Simulation summary

* FeNi2Te4 [C2/m], +2% (001) biaxial strain: LDA DOS near EF (about ±0.2 eV) 0.865 states/eV per atom
* NiFe2ZnN [P4/mmm]: PBEsol magnetization M 0.73 μB/atom
* Y3AlGeO8 [Cm]: r²SCAN cell volume per atom 13.0 Å³ per atom
* Li2InAlSe4 [I-42m]: r²SCAN+D3(BJ)-ATM formation enthalpy -1.15 eV/atom
* In3AsSb2 [P3m1]: r²SCAN (remark: without LO-TO splitting) top zone-centre optical mode 206 cm-1
* CdZn3O4 [P-4m2]: r²SCAN formation enthalpy -1.49 eV/atom
* TaNbSi2As2 [P4mm]: PBEsol DOS near EF (about ±0.2 eV) 0.219 states/eV per atom, shear modulus (VRH average) 104.3 GPa, polycrystalline Young's modulus (Hill) 259.8 GPa, elastic constant C11 299.3 GPa, elastic constant C12 112.6 GPa, elastic constant C13 90.49 GPa
* TiPt2Se6 [P-3m1], at 8 GPa: GFN1-xTB (tight binding) DOS near EF (about ±0.2 eV) 1.209 states/eV per atom
* Lu4N2TeSSe [Cm]: r²SCAN mean S–neighbor distance (6 nearest neighbors) 2.978 Å, mean Te–neighbor distance (6 nearest neighbors) 3.127 Å
* wurtzite cadmium oxide: RPA@r²SCAN relative energy vs. the sphalerite-type polymorph -20.27 meV atom⁻¹
* Mg2Cd2HgSeTe4 [Cm]: HSE06 formation enthalpy -0.73 eV/atom
* Au2SiTe3 [Cmc21]: r²SCAN+D3(BJ) formation enthalpy 0.02 eV/atom
* TaTe2H [R3m]: SCAN+rVV10 me* 0.41 m_0
* Y3IrZn2Al3 [P-62m]: r²SCAN 300 K lattice-scattering resistivity in the basal plane 65.24 μΩ cm, e-ph resistivity at 300 K (I ∥ c) 43.93 μΩ cm, electron-phonon interaction constant lambda 0.681, electron mean free path at 300 K 2.936 nm
* AlHf4N4 [I4/m], at 8 GPa: PBEsol cell volume per atom 11.7 Å³ per atom
* ZnIr2S4 [Fd-3m]: r²SCAN (remark: without LO-TO splitting) top zone-centre optical mode 404 cm-1